Cs3GaF6 (space group R-3), (11-20) surface, 6.7 Å film by PBEsol → surface energy 0.21 J/m2
cubic TiAu2Al (space group Fm-3m), Ag_Au center, site fraction 1/16 by PBEsol → density of states within about 0.4 eV of the Fermi level 0.640 states/eV per atom
orthorhombic HfNbN2 (space group Pbcm) by HSE06 (remark: doubtful: it includes the strain energy of another functional's geometry) → formation energy -1.48 eV/atom
thortveitite-type yttrium disilicate, Pb_Si center, site fraction 1/6 by r2SCAN → computed widest gap near the Fermi level 3.354 eV, computed gap between filled and empty levels 3.354 eV
wurtzite-stannite Ag2ZnSiS4 by r2SCAN → mean electron effective mass 0.23 m_e
monoclinic LiMnF4 (space group P21/c), (010)-oriented surface, t_film = 7.0 Å by LDA+U → net magnetic moment 0.67 μB/atom
Ti2GaC (space group R3m) by HSE06 → elastic constant C33 301.8 GPa, elastic constant C44 104.4 GPa, Poisson's ratio (Hill average) 0.187
RbMgCrBr6 (space group P312), (11-20) surface, 6.6 Å film by HSE06 → computed band gap 2.35 eV